First-principles data

Task: estimate the r2SCAN+rVV10 result for CsGe3Rh4 in P4/mmm, tetragonal.
Answer: theoretical density 7.56 g/cm3, formation energy with respect to competing phases 47 meV per atom, cohesive energy E_c 4.97 eV per atom and total DOS at the Fermi energy 0.24 per eV per atom